When Al4InP4Sb (R3m) is calculated with GGA-PBEsol, the atomic volume is 23.0 Å³/atom.
We ran HSE06+D3 on Bi2Te3 (P-3m1) (biaxial ε_∥ = +2%, (0001) plane) and found that its lattice parameter a is 4.451 Å, its lattice constant c is 10.61 Å, its crystal density is 7.301 g cm⁻³, its avg. NN distance r_NN is 3.100 Å, its shortest center-to-vertex distance in the Te coordination polyhedron is 3.060 Å and its distance from Te to its farthest first-shell neighbor is 3.260 Å. In experiments on unstrained Bi2Te3 (rhombohedral, R-3m), the density is 7.7 g/cm³ (293 K).
When PbCaLi2Cl6 (R3) (-3% [0001] uniaxial strain) is calculated with PBE0, the calculated direct band gap is 5.815 eV.
When Ba2Cl3Br (P-3m1) is calculated with HSE, the heat of formation is -2.59 eV atom⁻¹.
When CaNiSi2 (P63/mmc) is calculated with PET-OMat-S (machine-learned potential) (remark: without LO-TO splitting), the ω_max(Γ) is 325 1/cm.
We ran rVV10 on Si2SbTe2Se (Pm) (remark: without LO-TO splitting) and found that its ω_max(Γ) is 292 1/cm.
When Ir3Ru13 (P4/mmm) (lattice fixed to that of Fe13Ir3) is calculated with GGA-PBEsol, the density of states within about 0.4 eV of the Fermi energy is 1.461 states/eV per atom.
We ran r²SCAN on PdPtSi2 (P21/m) and found that its heat of formation is -0.62 eV atom⁻¹.
We ran vdW-DF2 on Ni2Pd3PtSi3 (Amm2) (biaxial ε_∥ = -0.75%, (001) plane) and found that its density of states within about 0.2 eV of the Fermi energy is 0.231 states/eV per atom.
When Pt2SnTiS8 (C2/m) (+1.6% [001] uniaxial strain) is calculated with GFN1-xTB (tight binding), the m_h* (harmonic average over directions) is 0.703 m_e, the strain energy is 0.685 meV per atom and the applied uniaxial stress (σ > 0 for tension) is 0.747 GPa.
When GaInSc2O6 (R3) is calculated with MACE-MPA-0 (machine-learned potential), the heat of formation is -2.73 eV atom⁻¹.
We ran evGW0@r2SCAN on Ti2ZrBa3O9 (Amm2) and found that its calculated band gap is 3.85 eV.